(0001)-cut slab of B4 (wurtzite, P63mc) GaN with 6 cationic layers and vacuum on both sides, 2×2 in-plane cell, positive termination decorated with F⁻ and negative termination with H⁺, 1 of each per 35 Å² | r2SCAN+rVV10 (remark: not checked against measurements; the relaxation didn't fully converge; without spin, though a triplet is lower in r2SCAN+rVV10; it may have no barrier to the lower form; only metastable) | mean F–cation bond length for 1-coordinated F at the positive polarization face: 1.78 Å | average Bader charge of F with 1 cation neighbour(s) at the positive polar face: -0.77 e | mean bond distance from N to its 4 nearest-neighbor cations at the surface the polarization points toward: 1.96 Å | average Bader charge of N_4c on the P+ surface: -1.58 e
rutile titanium dioxide [P42/mnm], Rh incorporated on the Ti sublattice (RhTi), charge +2, spin 3/2, about C2 symmetry, nucleus: O with 1 Rh at 1.82 Å and 2 Ti at 2.19 to 2.20 Å, 1.82 Å from the atom with the most spin, mean of 2 alike | r2SCAN on HSE06 geometries (remark: the ground state is unsure) | oxygen-17 quadrupole coupling constant (QCC): 2.30 MHz | spin density integrated over the atom's Voronoi cell: 0.532 electrons
wurtzite aluminum nitride, Zr–S complex (ZrAl–SN), charge +1, spin 1/2, about Cs symmetry, nucleus: Zr with 4 N at 2.04 to 2.42 Å and 1 S at 2.44 Å, part of the defect and with the most spin | HSE06 (remark: hardly checked against measurements for such a metal; much of the isotropic part may be the PAW potential's error; the isotropic part is numerically unsure by about 3 MHz; the orbital term is left out, and may be large; the isotropic part lacks core polarization) | ⁹¹Zr isotropic hyperfine coupling constant: 86.5 MHz
amorphous In2O3, O atom (bonded to 3 In at 2.00 to 2.22 Å), quenched, defect-free, sample ID 7 | LAK on r2SCAN geometries (remark: such values missed their lab check; a learned potential made the glass; the sign means little, as η is near 1) | ¹⁷O C_Q: 4.50 MHz
bare Rh(111), surface Rh atom (bonded to 9 Rh, and to Cl of the adsorbate; level with the adsorbate-free surface's top heavy atom; one of 4 alike) beside the adsorbed product of the step WCl5 → WCl4* + Cl*, coverage 1.01 per nm² | PBEsol ΔSCF on r2SCAN+rVV10 geometries (remark: its lab check passed, but had no case like this; the product may have lower forms) | BE(Rh 3d5/2) relative to the Fermi edge with single-line experimental calibration: 306.90 eV | binding energy offset of the rhodium 3d5/2 photoemission peak from the substrate's own peak: -0.32 eV
alpha-alumina, Ga–C complex (GaAl–CO), charge +3, spin 1/2, about C1 symmetry, nucleus: C with 2 O at 1.40 to 1.42 Å, 1 Ga at 2.12 Å and 1 Al at 2.16 Å, part of the defect and with the most spin | PBEsol on HSE06 geometries | isotropic ¹³C hyperfine coupling constant: 72.6 MHz | ¹³C anisotropic hyperfine parameter b (A∥ = a + 2b): 61.5 MHz | spin density integrated over the atom's Voronoi cell: 0.531 electrons
C2H4 on clean Ni(111), intact molecule, surface coverage 1.20 nm^-2 | vdW-DF2 | shortest C(adsorbate)-Ni(surface) bond length: 2.19 Å
orthorhombic zirconium disilicide [Cmcm], Bi incorporated on the Si sublattice (BiSi), energetically preferred site among the inequivalent ones | RPBE on r2SCAN geometries (remark: not checked against measurements) | defect formation energy of dissolved Bi, chemical potentials fixed by bulk Bi and bulk Si: 1.92 eV
2H-molybdenum ditelluride [P63/mmc], Au incorporated on the Mo sublattice (AuMo), for atomic reservoirs at Δμ(Au) = 0 eV and Δμ(Mo) = 0 eV, zero being the pure element | r2SCAN+rVV10 with HSE06 band edges (remark: not checked against measurements) | formation energy at the VBM for charge state +1: 2.96 eV | formation energy at the VBM for charge state 0: 3.39 eV | formation energy at the VBM for charge state -1: 4.12 eV | formation energy ΔE_f with the Fermi level at the center of the bandgap: 3.39 eV
hydroxylated monoclinic HfO2 (-111) facet with 2.3 terminal OH and 2.3 μ-OH groups per nm², C atom (in C6H17HfN3; bonded to 2 H, N and Hf) of the adsorbed product of the step O-Hf(NMe2)3* + O → O-Hf(NMe2)2(NMeCH2)* + OH (earlier: Hf(NMe2)4 binds at O-H and loses NMe2 as HNMe2), areal coverage of 0.76 per square nanometer | HSE06 ΔSCF on r2SCAN+rVV10 geometries (remark: its lab check passed, but had no case like this; the product may have lower forms; less sure, as electrons probably drifted into a level that the hole pulls down; about the mean of a spin-split line) | C 1s BE (vs. E_vac of the adsorbate-free surface, one-point calibration to experiment): 289.76 eV
zinc-blende gallium arsenide [F-43m], vacancy–Si complex (VAs–SiAs), total spin moment of 1 μB in the -1 charge state and 0 μB in the -2 charge state, with a metastable structure in the -1 charge state | HISS + one-dimensional multiphonon theory with HSE06 coupling (remark: one charge is never the lowest (negative U); the pair isn't bound at some charges; one vibration describes it poorly; such values missed their lab check badly, and real capture can be far faster) | electron capture cross-section σ_n at room temperature via direct multiphonon emission, defect charge q = -1 before capture: 3.4e-15 cm²
Si52N56H16 supercell representing Si-rich amorphous SiN:H with 13 at% H, reaction Si-Si + NH3 → Si-NH2 + H-Si of one molecule with one Si-Si bond, one bond selected for low TS energy, r = 2.6 Å, CN(attacked Si) = 2 N + 2 Si, CN(leaving Si) = 1 N + 3 Si, angles to the bond at the leaving atom 109°, 112° and 126° | PBE0-D3(BJ) on r2SCAN+rVV10 geometries (remark: the glass is a bond-switching model; a higher saddle may lie on the way) | calculated supercell bandgap at the Γ point in the transition state: 3.42 eV
a shorted capacitor of polar (Pca21) ZrO2 (001) between Mo(110) electrodes, 8 cation planes thick, bcc Mo strained to fit the film, abrupt single-domain model, polarization counted from cubic fluorite, with 1 O added for each outermost cation at its top interface, polarized away from the top interface, planes counted from the interface that the polarization points away from | r2SCAN+rVV10 (remark: not checked against measurements) | average atoms-in-molecules (AIM) charge per cation in cation layer 1: 2.66 e | average atoms-in-molecules (AIM) charge per cation in cation layer 2: 2.68 e | average atoms-in-molecules (AIM) charge per cation in cation layer 3: 2.68 e | average atoms-in-molecules (AIM) charge per cation in cation layer 4: 2.68 e | average atoms-in-molecules (AIM) charge per cation in cation layer 5: 2.68 e | average atoms-in-molecules (AIM) charge per cation in cation layer 6: 2.68 e
silicon vacancy near the interface of HfO2/SiO2 on the (001) surface of Si, Si region, 1.7 Å from its upper (001) boundary with SiO2 (interface no. 1), 4 Si in the site's first coordination shell | HSE06 (remark: one site in one model; includes a wider rearrangement of the stack; this method missed its lab check) | ε(0/-1) − E_VBM, Si: 0.65 eV | E_C − E_t (0/-1, Si): 0.48 eV | thermodynamic charge-state transition energy (0/-1) measured from the valence band top of amorphous SiO2: 4.60 eV | separation between the amorphous SiO2 conduction-band edge and the 0/-1 trap level, E_C − E_t: 2.87 eV | thermodynamic charge-state transition energy (0/-1) measured from the valence band top of amorphous HfO2: 3.85 eV | separation between the amorphous HfO2 conduction-band edge and the 0/-1 trap level, E_C − E_t: 1.71 eV
h-BN [P63/mmc], N on B's site, at the measured lattice, charge -1, spin 1/2, about Cs symmetry, nucleus: B with 3 N at 1.43 to 1.44 Å, 2.43 Å from the atom with the most spin, mean of 2 alike | HSE06 (remark: a lower, rearranged state exists; in a test radical the isotropic part was over 25% off the all-electron value) | isotropic ¹¹B hyperfine coupling constant: 15.4 MHz | b(¹¹B) (A∥ = a + 2b): 2.09 MHz
non-crystalline In–Ga–Zn oxide with [In]:[Ga]:[Zn] = 2:1:2, Zn atom (bonded to 4 O; to 5 O without the defect; 3.11 Å from the defect) at interstitial H (charge -1; as a hydroxyl; nearest metals Ga at 2.3 Å, Zn at 2.4 Å, In at 2.9 Å, Zn at 3.1 Å and In at 3.3 Å) | HSE06 on r2SCAN geometries (remark: such values missed their lab check; a learned potential made the glass; the structure isn't a minimum in HSE06; metals trap two of the electrons, and in HSE06 such forms are almost never as stable as charge +1; includes a lasting rearrangement of the glass) | C_Q(⁶⁷Zn): 21.5 MHz
α-cristobalite SiO2(101) with 4.9 single silanols per nm², band of the symmetric C-H stretch of CH3 bonded to O (2 modes per cell) at the reacting site after the step O-Hf(OMe)3* + H2S → O-Hf(OMe)2(SH)* + MeOH (earlier: Hf(OMe)4 monomer binds at O-H and loses OMe as MeOH), 1.6 nm² cell | PBEsol (remark: not checked against measurements; the product may have lower forms) | I_IR per cell (E ⊥ surface): 41 km/mol
Si on Hf's site near the interface of monoclinic HfO2(001) on amorphous SiO2, interface 1, 5.8 Å deep in monoclinic HfO2, 7 bonds to O | HSE06 (remark: one site in one model; this method missed its lab check; includes rebonding) | vertical charge-transition level from -1 to 0, measured from the m-HfO2 valence-band maximum: 2.48 eV | structural relaxation energy after vertical charging, q = -1 to q = 0: 2.45 eV | mass-weighted distortion ΔQ (0/-1): 5.8 amu^½ Å
cubic titanium carbide [Fm-3m], I bound to the Ti vacancy, I coordinated by 6 C, vacancy formation energy included, I from HI releasing H2, removed Ti referenced to elemental Ti | RPBE on rescaled r2SCAN geometries (remark: not checked against measurements) | solution energy without ZPE correction: 9.93 eV | dissolution energy with r2SCAN zero-point correction: 9.96 eV
the reaction Si3H8* → SiH3SiH2* + SiH3* on Ni/Si-terminated NiSi(111) precovered with 0.6 iPr-dad per nm², 1.54 nm² cell, iPr-dad: 1,4-diisopropyl-1,4-diazabutadiene | r2SCAN+rVV10//rev-vdW-DF2 (remark: not checked against measurements; an adsorbed state may be short-lived) | reaction energy at infinite separation of the adsorbed species: -1.67 eV
electron-impact ion-pair formation from gas-phase Fe(CO)(NO)2 producing Fe(NO)2⁻ and CO⁺ | r2SCAN-D4//ωB97X-D3(BJ) (remark: not checked against measurements) | 0 K thermochemical threshold energy: 13.88 eV
the reaction MoCl5(g) + 5/4 SiH4(g) → Mo(s) + 5/4 SiCl4(g) + 5/2 H2(g) | ωB97M(2) with measured sublimation enthalpies (remark: the same calculation in ωB97M-V missed its lab check) | ΔH_298K for the reaction: -4.58 eV
MgO [Fm-3m], Ag on Mg's site, net spin 1 μB at charge +2 and 2 μB at charge +1 | r2SCAN (remark: one charge would lose its carrier to a band; this method missed its lab check) | ε(+/2+) − E_v: -0.15 eV | E_c − ε(+/2+): 5.85 eV
gaseous InMe2(iPr-amd), name: (N,N'-diisopropylacetamidinato)dimethylindium | ωB97M-V//ωB97X-D3(BJ) (remark: the ion is at best metastable) | In 5p component of the MO hosting the attached electron after anion rearrangement: 47 % | In 5s component of the MO hosting the attached electron after anion rearrangement: 22 % | C 2p component of the MO hosting the attached electron after anion rearrangement: 13 % | H 1s component of the MO hosting the attached electron after anion rearrangement: 5 % | C 2s component of the MO hosting the attached electron after anion rearrangement: 4 % | residual weight of the rearranged anion's excess-electron orbital after projection onto the occupied free-atom shells: 7 %